According to optB88-vdW, PbPd2Y2 [No. 127] (remark: doubtful) has a density of states within about 0.2 eV of the Fermi energy of 0.559 states/eV per atom.

According to PBEsol, NbSiC2(10-10) [No. 186] (13.7 Å film) has a density of states within about 0.2 eV of the Fermi energy of 0.401 states/eV per atom.

At the PBEsol level, the (001) surface of marcasite FeTe2 [Pnnm] (5.8 Å film) (remark: doubtful) shows a density of states within about 0.2 eV of the Fermi energy of 0.777 states/eV per atom, a spin polarization ratio near the Fermi energy of -19.53 % and a largest atomic spin magnetic moment of 1.817 μB.

According to r²SCAN, the (100) surface of In2GaAl3As6 [C2/m] (20.4 Å film) has a density of states within about 0.2 eV of the Fermi energy of 0.298 states/eV per atom.